First-principles data

| Formula | Symmetry | System | Theory | Remark | Result |
|---|---|---|---|---|---|
| Os₂Al₃ | I4/mmm, tetragonal | free-standing (110) slab, 0.66 nm thick,, 3-layer slab at 300 K, current in the [11̄1̄] direction | PBEsol + non-self-consistent spin-orbit coupling on rescaled r²SCAN geometries | not checked against measurements | ballistic conductance per width 4.37 G₀/nm; ballistic conductance per cross-sectional area 0.514 ×10¹⁵ S/m²; ratio to the bulk's ballistic conductance per area 1.78; ratio to the bulk's conductivity (at the same constant relaxation time) 1.22 |
| AuAl2 | Fm-3m | free-standing 0.69 nm thick (111) film, 6 atomic layers, both faces Al-terminated and cut 0.87 Å above the next Au layer, 300 K, current along [10-1] | PBEsol + non-self-consistent spin-orbit coupling on rescaled r²SCAN geometries | not checked against measurements | ballistic conductance per width 7.23 G₀/nm; ballistic conductance per cross-sectional area 0.808 ×10¹⁵ S/m²; ratio to the bulk's ballistic conductance per area 1.21; ratio to the bulk's conductivity (at the same constant relaxation time) 0.794 |
| Ni | Fm3̄m, cubic | free-standing (110) slab, 1.1 nm thick,, 9-layer slab at 300 K, current in the [11̄0] direction | r²SCAN on rescaled PBEsol geometries | not checked against measurements | ballistic conductance per width 21.3 G₀/nm; ballistic conductance per cross-sectional area 1.49 ×10¹⁵ S/m²; ratio to the bulk's ballistic conductance per area 0.880; ratio to the bulk's conductivity (at the same constant relaxation time) 0.917; share of the ballistic conductance in the majority spin channel 40 % |
| ScAl | Pm3̄m, cubic | free-standing (111) slab, 1.85 nm thick,, 19 atomic planes, both outermost planes Al, [12̄1] transport at 300 K | PBEsol on rescaled r²SCAN geometries | not checked against measurements | ballistic conductance per width 5.66 G₀/nm; ballistic conductance per cross-sectional area 0.239 ×10¹⁵ S/m²; ratio to the bulk's ballistic conductance per area 0.633; ratio to the bulk's conductivity (at the same constant relaxation time) 0.337 |
| ZrSi₂ | Cmcm, orthorhombic | free-standing (010) slab, 0.99 nm thick,, 6-atomic-layer slab, both surfaces Si-terminated, unrelaxed spacing of 2.14 Å to the subsurface Zr layer, T = 300 K, transport along [100] | PBEsol + non-self-consistent spin-orbit coupling on rescaled r²SCAN geometries | not checked against measurements | ballistic conductance per width 11.1 G₀/nm; ballistic conductance per cross-sectional area 0.874 ×10¹⁵ S/m²; ratio to the bulk's ballistic conductance per area 2.57; ratio to the bulk's conductivity (at the same constant relaxation time) 1.51 |
| Pd₂Al₃ | P3̄m1, trigonal | free-standing (112̄0) slab, 0.84 nm thick,, 4-layer slab at 300 K, current in the [0001] direction | PBEsol on rescaled r²SCAN geometries | not checked against measurements | ballistic conductance per width (Fermi level shifted by -0.2 eV) 6.85 G₀/nm; ballistic conductance per width (Fermi level shifted by -0.1 eV) 6.75 G₀/nm; ballistic conductance per width (Fermi level shifted by +0.1 eV) 6.48 G₀/nm; ballistic conductance per width (Fermi level shifted by +0.2 eV) 6.18 G₀/nm |
| Pt₂Si | I4/mmm, tetragonal | free-standing (112) slab, 0.81 nm thick,, 4-layer slab at 300 K, current in the [11̄0] direction | RPBE on rescaled r²SCAN geometries | not checked against measurements | ballistic conductance per width (Fermi level shifted by -0.2 eV) 5.83 G₀/nm; ballistic conductance per width (Fermi level shifted by -0.1 eV) 6.00 G₀/nm; ballistic conductance per width (Fermi level shifted by +0.1 eV) 5.64 G₀/nm; ballistic conductance per width (Fermi level shifted by +0.2 eV) 5.79 G₀/nm |
| CoSi₂ | Fm3̄m, cubic | free-standing (110) slab, 1.13 nm thick,, 6 layers of atoms, upper face decorated with ordered hydrogen adatoms (5 nm⁻²), J ∥ [11̄0], T = 300 K | RPBE on rescaled r²SCAN geometries | not checked against measurements | ballistic conductance per width (Fermi level shifted by -0.2 eV) 8.02 G₀/nm; ballistic conductance per width (Fermi level shifted by -0.1 eV) 8.96 G₀/nm; ballistic conductance per width (Fermi level shifted by +0.1 eV) 9.58 G₀/nm; ballistic conductance per width (Fermi level shifted by +0.2 eV) 8.50 G₀/nm |
| Mo₃Si | Pm3̄n, cubic | free-standing (110) slab, 1.12 nm thick,, 13 atomic planes, both outermost planes Si, [11̄0] transport at 300 K | RPBE on rescaled r²SCAN geometries | not checked against measurements | ballistic conductance per width 6.26 G₀/nm; ballistic conductance per cross-sectional area 0.429 ×10¹⁵ S/m²; ratio to the bulk's ballistic conductance per area 0.561; ratio to the bulk's conductivity (at the same constant relaxation time) 0.304 |
| Ir | Fm3̄m, cubic | free-standing (110) slab, 3.95 nm thick,, 29-layer slab at 300 K, current in the [001] direction | RPBE on rescaled r²SCAN geometries | not checked against measurements; a lower magnetic state may have been missed | ballistic conductance per width 67.0 G₀/nm; ballistic conductance per cross-sectional area 1.30 ×10¹⁵ S/m²; ratio to the bulk's ballistic conductance per area 0.648; ratio to the bulk's conductivity (at the same constant relaxation time) 0.428 |
| HfN | Fm3̄m, cubic | free-standing (100) slab, 2.25 nm thick,, 10-layer slab at 300 K, current in the [011] direction | PBEsol on rescaled r²SCAN geometries | not checked against measurements | ballistic conductance per width (Fermi level shifted by -0.2 eV) 29.1 G₀/nm; ballistic conductance per width (Fermi level shifted by -0.1 eV) 29.4 G₀/nm; ballistic conductance per width (Fermi level shifted by +0.1 eV) 31.6 G₀/nm; ballistic conductance per width (Fermi level shifted by +0.2 eV) 30.9 G₀/nm |
| Ta₂Si | I4/mcm, tetragonal | free-standing (100) slab, 0.41 nm thick,, 4 atomic planes, both outermost planes Si, [010] transport at 300 K | RPBE on rescaled r²SCAN geometries | not checked against measurements | ballistic conductance per width 2.88 G₀/nm; ballistic conductance per cross-sectional area 0.538 ×10¹⁵ S/m²; ratio to the bulk's ballistic conductance per area 1.34; ratio to the bulk's conductivity (at the same constant relaxation time) 1.07 |